First-principles data

DFT-PBE gives the (001) facet of rutile-type WO₂ (5.4 Å thick layer) a surface energy per unit area of 1.23 J m⁻².
DFT-PBEsol gives a neutral Bi monovacancy in LiBiO₃ (R3̄, No. 148) (40-atom supercell, elemental reference states) an E_form of 10.13 eV.